Crystal; Symmetry; System; Method; Remark; Result
Mo–Ag pair (neutral atoms, isolated); -; lowest-energy state found, with respect to the isolated atoms; scalar-relativistic MP2; not checked against measurements; "interaction energy at a separation of 1.6 Å 15.05 eV; interaction energy at a separation of 2 Å 1.747 eV; interaction energy at a separation of 2.2 Å -0.231 eV; interaction energy at a separation of 2.4 Å -1.041 eV"
cyclo[C(C(C)(CH))CHCHC(CH2)CHCH]_ad → cyclo[C(C(C)2)CHCHC(CH2)CHCH]_ad + H_ad on the (0001) surface of Ru; -; -; harmonic transition-state theory on rev-vdW-DF2; this method missed its lab check on barriers; "base-10 logarithm of the forward reaction rate constant in s⁻¹ at 200 °C 9.3; base-10 logarithm of the forward reaction rate constant in s⁻¹ at 300 °C 10.0; base-10 logarithm of the forward reaction rate constant in s⁻¹ at 400 °C 10.5; log10 of the reverse rate constant in s⁻¹ at 300 °C, per site at unit coverages 8.2"
gas-phase dissociation tBuOH → tBu + OH; -; parent molecule: tert-butanol; PBE0-D3(BJ)//ωB97X-D3(BJ); not checked against measurements; BDE at 0 K 3.83 eV
splitting of a free GaCl2(NH3) molecule into neutral GaCl(NH3) and Cl fragments; -; -; r2SCAN-D4//ωB97X-D3(BJ); not checked against measurements; BDE at 0 K 2.78 eV
magnesium at the coincidence-lattice interface of molybdenum (110) with the (0001) face of β-phase Si3N4; -; most stable site, solute coverage 1 atom per 1.05 nm², 15:2 coincidence cell, 19.5° rotation, Si3N4 strained 3.6% and 1.5%; DFT-r2SCAN; an idealized interface, with no sites tried inside the Si3N4; "nearest N neighbor distance of the Mg solute 2.13 Å; nearest Mo neighbor distance of the Mg solute 2.67 Å; nearest Si neighbor distance of the Mg solute 2.70 Å; net Bader charge of the Mg solute 1.66 e; Voronoi cell volume of the Mg solute 15.1 Å^3"
Ni2Si; Pnma; complex of one Si atom on an Ni site and one Ni vacancy; r2SCAN + transition-state theory with r2SCAN vibrations; this method missed its lab check on diffusion in compounds; log10(D_defect,c / cm² s⁻¹) at 300 °C -14.6
hydrogen-terminated silicon (111) surface with a single hydrogen atom on every outermost silicon atom; -; ordered monolayer of the alkene C12H7F17 (Si-H* + R-CH=CH2 → Si-CH2CH2R*, R = 1H,1H,2H,2H-perfluorodecyl), Γ = 2.61 molecules nm⁻², 1/cell; rev-vdW-DF2; "this kind of calculation missed its lab check; such changes were mostly too negative"; coating-induced vacuum level shift without band bending 0.52 eV
gas-phase reaction Rh(MeCp)(C2H4)2 + NH3 → Rh(NH2)(C2H4)2 + MeCpH; -; -; r2SCAN-D4//PBE0-D3(BJ); not checked against measurements; ΔH_rxn at 298 K 196.7 kJ/mol